DFT (LDA) predicts that TaNbN2 in Pm has a density of states within about 0.4 eV of the Fermi level of 0.134 states/eV per atom.

r2SCAN+D3(BJ) gives the point defect V_Hf⁰ in HfSeTe in #156 (cell size N_atoms = 27) a density of states within about 0.4 eV of the Fermi level of 0.207 states/eV per atom.

DFT (LDA) gives Br substituting for Se in NbWS2Se2 in P-6m2 (12.5% Br) (remark: doubtful) a density of states within about 0.4 eV of the Fermi level of 0.303 states/eV per atom.

DFT-PBEsol gives the point defect Pt_Cu (8-fold site) in CoCu₃Al₂ in #166 (8.33% Pt-doped) a density of states within about 0.4 eV of the Fermi level of 0.754 states/eV per atom, a spin polarisation near the Fermi level of -23.53 %, a net spin moment of the cell of 2.622 μB and a largest spin moment on one atom of 0.666 μB.

MS2 predicts that TiNbO₄ in #51 has a density of states within about 0.4 eV of the Fermi level of 0.580 states/eV per atom.

r2SCAN+rVV10 predicts that the point defect V_Si⁰ (next to 5 Pd and 4 Pt) in PtPdSi in #38 (cell size N_atoms = 36) has a density of states within about 0.4 eV of the Fermi level of 0.295 states/eV per atom.

DFT (LDA) gives W₃TaMo₂B₂P₂ in #6 a density of states within about 0.4 eV of the Fermi level of 0.528 states/eV per atom.

vdW-DF-cx predicts that PdNi₃Si₄ in #6 has a density of states within about 0.4 eV of the Fermi level of 0.280 states/eV per atom.

DFT-PBEsol predicts that the point defect Cl_O (6-fold site) in Sr₂HfRuO₆ in #87 (16.7% Cl-doped) (remark: doubtful: the average over energy may be far from the value at the Fermi level itself, and can even change the other way) has a density of states within about 0.4 eV of the Fermi level of 0.294 states/eV per atom and a spin polarisation near the Fermi level of -43.08 %.

rev-vdW-DF2 predicts that HfZr₂Ti₃N₆ in #8 has a density of states within about 0.4 eV of the Fermi level of 0.391 states/eV per atom.

DFT (LDA) predicts that HfTaZr₆Si₈ in #6 has a density of states within about 0.4 eV of the Fermi level of 0.324 states/eV per atom and an energy of mixing from HfZr3Si4 and TaZr3Si4 in the Pm structure of -1.121 meV/atom.

LAK gives the point defect Ge_Sb (site 2 of 2) in Ga₃AsSb₂ in #156 (25% Ge-doped) (remark: doubtful) a density of states within about 0.4 eV of the Fermi level of 0.206 states/eV per atom.

DFT-PBEsol predicts that the point defect Ga_Si (next to 3 Ge, 2 Si and 5 W) in W₃GeSi₅ in #42 (1 out of 15) has a density of states within about 0.4 eV of the Fermi level of 0.182 states/eV per atom.

revTPSS gives V2InB2 in Cmmm a density of states within about 0.4 eV of the Fermi level of 0.788 states/eV per atom.

DFT (LDA) gives Co₃Zn₂ in #156 a density of states within about 0.4 eV of the Fermi level of 0.908 states/eV per atom, a spin polarisation near the Fermi level of -35.05 % and a largest spin moment on one atom of 1.508 μB.

WC gives VTaC₂ in #174 a density of states within about 0.4 eV of the Fermi level of 0.506 states/eV per atom.

DFT-PBEsol gives MnP-type PtGe in #62 a density of states within about 0.4 eV of the Fermi level of 0.268 states/eV per atom.

LAK predicts that the point defect Sb_Sn in SrSnP in #129 (12.5% Sb-doped) has a density of states within about 0.4 eV of the Fermi level of 0.239 states/eV per atom.

DFT-PBEsol gives the point defect Bi_Pb in Ca₂Au₂Pb in #127 (1 out of 6) a density of states within about 0.4 eV of the Fermi level of 0.440 states/eV per atom.

DFT-PBEsol predicts that Bi substituting for Sn (3-fold site) in Ge2Si3C3Sn2 in R3m (1 in 8) has a density of states within about 0.4 eV of the Fermi level of 0.125 states/eV per atom.

DFT-PBE predicts that the point defect V_Nb⁰ (4-fold site) in Nb₅Ge₃ in #69 (cell size N_atoms = 32) has a density of states within about 0.4 eV of the Fermi level of 0.449 states/eV per atom.

DFT-r2SCAN predicts that the point defect Ta_Zr in ZrCuSi₂ in #129 (25% Ta-doped) has a density of states within about 0.4 eV of the Fermi level of 0.241 states/eV per atom.

RPBE predicts that the point defect C_N (site 4 of 4) in ordered Hf₀.₈₇₅Zr₀.₁₂₅N in #187 (12.5% C-doped) has a density of states within about 0.4 eV of the Fermi level of 0.234 states/eV per atom.

DFT-r2SCAN predicts that the point defect O_N in In₃NAs₂ in #156 (1 out of 4) has a density of states within about 0.4 eV of the Fermi level of 0.101 states/eV per atom.